Calculated properties

PBEsol+D3 run on KRbAu2 (Fm-3m) (remark: without LO-TO splitting) finished: ω_max(Γ) = 138 cm⁻¹